intermetallic TiWCr (space group I4mm) / r²SCAN / Im ε_inter at ħω = 3 eV 24 / Im ε_inter at ħω = 5 eV 16
YCuTe2 (yttrium copper telluride) (space group P2/m) / r²SCAN+rVV10 / ratio of bulk to shear moduli (K/G) 2.20 / longitudinal sound velocity 3.62 km s⁻¹ / S-wave velocity VS 1.93 km s⁻¹ / Debye-averaged speed of sound 2.15 km s⁻¹ / Debye characteristic temperature 212 K / theoretical minimum κL 0.46 W/mK